single Ta atom on free-standing monolayer 1H-MoSe2 with a V_MoSe3 vacancy complex (one Mo and three neighbouring Se, cut from the upper face) by HSE06+rVV10 on r2SCAN+rVV10 geometries (remark: the same calculation in r2SCAN+rVV10 missed its lab check) → Eb at the lowest-energy site, relative to the free atom (positive = bound) 9.34 eV, energy at the top of the pass-through barrier, relative to the atom far from the sheet -8.14 eV, ΔE at the most stable site, relative to an adatom on the defect-free sheet -6.95 eV, energy change from an adatom on the pristine sheet to the transition state for crossing the sheet -5.74 eV
V_O defect in amorphous In-Ga-Sn oxide, In/Ga/Sn = 4/1/1, mean over sites, Fermi level at the conduction band minimum, against ½O2 by HSE06 (relaxed in HSE06) (remark: a learned potential made the glass; not checked against measurements; some of its traps are shallow in r2SCAN, and may ionise in a larger cell) → formation energy at charge 0 3.35 eV